First-principles data

NiAl (nickel monoaluminide) (Pm3̄m, #221), Hf substitutional on Al, Δμi ≤ 0 and vacancy E_f ≥ 0 as the only bounds on the rich limits, no limits from other compounds; r2SCAN meta-GGA (remark: not checked against measurements); Hf impurity formation energy in the Ni-rich limit, referenced to bulk Hf -0.43 eV; Hf impurity formation energy in the Al-rich limit, referenced to bulk Hf 0.63 eV
an extra Zn atom in amorphous CaMgSi2O6, charge 0, mean over cells' lowest sites; PBEsol on r2SCAN geometries (remark: not checked against measurements; a learned potential made the glass); E_sol vs. bulk Zn 1.77 eV; solution energy (atomic Zn reference) 0.19 eV
Ni₃Si (trinickel silicide) (Pm3̄m, #221), V_Si–B complex, B uptake from B₂H₆ with H₂ evolution, at a site bordered by 12 Ni, counting the cost of creating the vacancy by moving one Si to its elemental phase; r2SCAN meta-GGA (remark: not checked against measurements); dissolution energy neglecting zero-point vibrations 2.57 eV; solution energy E_sol including zero-point energy 2.17 eV
WC (P-6m2), Ni on W's site; r2SCAN meta-GGA (remark: not checked against measurements); Ni impurity formation energy, referenced to bulk Ni and bulk W 3.52 eV
TiN (Fm-3m), Na on Ti's site; RPBE on r2SCAN geometries (remark: not checked against measurements); Na impurity formation energy, referenced to bulk Na and bulk Ti 3.01 eV
Ti2AlC (P63/mmc), Ag on C's site; PBEsol on r2SCAN geometries (remark: not checked against measurements); dissolution energy of Ag with bulk Ag and diamond as reference states 4.33 eV
Cu (copper) (Fm3̄m, #225), O bound to a monovacancy, oxygen uptake from gaseous O₂ at a site bordered by 4 Cu, counting the cost of creating the vacancy; r2SCAN+rVV10 on rescaled r2SCAN geometries (remark: not checked against measurements); dissolution energy neglecting zero-point vibrations 0.31 eV; dissolution energy with r2SCAN zero-point correction 0.31 eV
an extra La atom in amorphous Si3N4, charge +3, Fermi level at mid-gap, mean over cells' lowest sites; r2SCAN meta-GGA (remark: not checked against measurements; a learned potential made the glass; the guest binds to a flaw of the glass in some cells); E_sol vs. bulk La -0.56 eV; solution energy (atomic La reference) -4.49 eV
Co (cobalt metal) (Fm3̄m, #225), O bound to a monovacancy, FM state, O 5-fold coordinated to Co, vacancy formation energy included, O chemical potential from O₂(g); r2SCAN on rescaled RPBE geometries (remark: not checked against measurements; this functional tends to overestimate metals' moments); dissolution energy neglecting zero-point vibrations 0.36 eV; ZPE-corrected solution energy (ZPE from RPBE) 0.38 eV
Zn atom inserted into amorphous Si₃N₄, charge state +2, EF at midgap, averaged over the lowest-energy site of each cell; PBEsol on r2SCAN geometries (remark: not checked against measurements; a learned potential made the glass; the guest binds to a flaw of the glass in some cells); E_sol vs. bulk Zn 1.24 eV; solution energy (atomic Zn reference) -0.34 eV
amorphous organosilicate dielectric (SiCOH) containing one -CH3 group per silicon atom (simulated as Si₂₂C₂₂O₃₃H₆₆), one He atom, lowest-energy site in one cell, centered 2.59 Å from the nearest atom of the pristine glass, shortest contact He–H 2.62 Å; r2SCAN on r2SCAN+rVV10 geometries (remark: not checked against measurements; the glass is a bond-switching model); E_sol (vs. free gas, < 0 if bound) 0.00 eV
sodium interstitial in methylated silica glass (SiCOH) with two methyls per three silicon atoms, charge state +1, EF at midgap, averaged over the lowest-energy site of each cell; DD-PBE0 on r2SCAN geometries (remark: not checked against measurements; the glass is a bond-switching model); solution energy (atomic Na reference) -2.92 eV
additional Co atom in porous low-k organosilicate (SiCOH) containing two CH3 groups for every three Si, charge state q = 0, lowest-energy site per supercell, averaged over supercells; r2SCAN+rVV10 on r2SCAN geometries (remark: not checked against measurements; the glass is a bond-switching model); E_sol vs. bulk Co 3.41 eV; solution energy (atomic Co reference) -1.49 eV
Nb₄N₃ (I4/mmm, #139), Ru substitutional on N, lowest-energy inequivalent site, rich limits bounded by the elemental phases or spontaneous vacancy formation, competing compounds not considered; PBEsol on r2SCAN geometries (remark: not checked against measurements); Ru impurity formation energy in the Nb-rich limit, referenced to bulk Ru 4.77 eV; Ru impurity formation energy in the N-rich limit, referenced to bulk Ru 7.48 eV
CuAl₂ (copper dialuminide) (I4/mcm, #140), S interstitial, preferred site, S with 4 Al nearest neighbors, H₂S as S source and H₂ as by-product; RPBE on rescaled r2SCAN geometries (remark: not checked against measurements); dissolution energy neglecting zero-point vibrations 0.72 eV; dissolution energy with r2SCAN zero-point correction 0.65 eV
Si₂₇C₁₈O₄₅H₅₄ model of organosilicate glass (SiCOH) with a methyl-to-silicon ratio of 2:3, one Kr atom, lowest-energy site in one cell, centered 2.77 Å from the nearest atom of the pristine glass, shortest contact Kr–H 2.90 Å; rev-vdW-DF2 on r2SCAN+rVV10 geometries (remark: not checked against measurements; the glass is a bond-switching model); E_sol (vs. free gas, < 0 if bound) -0.24 eV